{"formula": "In in place of one Si atom in the top plane of the Si-terminated CoSi2(111) surface", "xc": "rev-vdW-DF2", "perpendicular height of indium measured from the outermost atoms of the clean surface [Å]": 0.80, "In off-centering distance [Å]": 0.80, "shortest In–Co distance [Å]": 2.64, "shortest In–Si distance [Å]": 3.15, "q_Bader(In) [e]": 0.41, "maximum host-atom displacement Δr_max [Å]": 0.05}